[HSE06-D3(BJ)//r2SCAN+rVV10] SiOCH, modeled as methylated amorphous SiO₂ with 2.8 Si-CH₃ and 1.4 OH per nm², butanethiol adsorbed, 1.45 nm² surface unit cell (remark: not checked against measurements; one patch of a glass that a learned potential made; the slab may have a lower form): adsorption energy for molecular (undissociated) adsorption, negative if favourable = -0.87 eV